DFT results

DFT (r2SCAN) predicts that Hf-doped Al at 450 K has a volume misfit of the solute atom of 7.57 Å³.